Calculated properties

With HSE06 on r²SCAN geometries, we obtain for an O atom (neighbours Ga at 1.83 Å (which has 4 O), Ga at 1.97 Å (5 O), Zn at 2.00 Å (3 O); 3.5 Å from the defect) at an O vacancy holding one H (charge 0; as H on metal; the missing O was bonded to 3 Ga; nearest metals Ga at 1.8 Å, Ga at 1.9 Å, Ga at 2.8 Å, Ga at 2.9 Å and Zn at 3.4 Å) in amorphous oxide of Ga and Zn in the atomic ratio 5:1 (remark: a learned potential made the glass; the structure isn't a minimum in HSE06; this form is never the stable one in HSE06) a s-projected atomic spin population (PAW sphere) of 0.003 electrons and an atomic p spin population (PAW sphere) of 0.026 electrons.
With GGA-PBEsol, we obtain for a single ruthenium atom on the (110) face of molybdenum (remark: the same calculation in r2SCAN+rVV10 missed its lab check on barriers) an adatom migration barrier for hopping in the most favourable direction of 0.747 eV.
With DFT-LDA, we obtain for anatase-phase GeO2 (I41/amd, cell relaxed at zero pressure, axes as in ideal anatase with a ≤ b) (remark: the same calculation in PBEsol on the r2SCAN+rVV10 structure missed its lab check) an a-axis high-frequency permittivity ε∞ of 3.91, an electronic dielectric constant ε∞ along b of 3.91 and a cc component of the high-frequency dielectric tensor ε∞ of 3.98.
With r²SCAN+rVV10, we obtain for cation–anion co-doped tetragonal Hf0.5Zr0.5O2 (P42/nmc) with V on 12.5% of cation sites and N on 6.25% of anion sites (zero stress, one Hf14Zr14V4O60N4 special quasirandom structure (SQS)) (remark: the tetragonal cell is distorted, and is tetragonal only on average) an ECN(V) of 4.0, an average length of bonds to V of 1.795 angstrom, an ECN(Hf) of 6.2, an average length of bonds to Hf of 2.117 angstrom, an ECN(Zr) of 6.4 and an average length of bonds to Zr of 2.141 angstrom.